Simulation summary

Compound; Symmetry; Method; Remark; Theoretical smallest direct gap [eV]; Bandgap calculated with spin–orbit coupling (SOC) [eV]; Theoretical lowest direct energy gap with spin–orbit effects [eV]
potassium zinc tin fluoride K2ZnSnF6; R-3; HSE06; -; 4.91; 4.34; 4.88
thulium silver hafnium sulfide TmAgHfS4; Imma; HSE06; 4f levels left out; 1.63; 1.61; 1.61
cubic pyrochlore calcium pyrotantalate; -; HSE06; -; 3.79; 3.75; 3.75
sodium lithium tantalum sulfide Na2LiTaS4; P-42m; HSE06; -; 4.32; 4.15; 4.30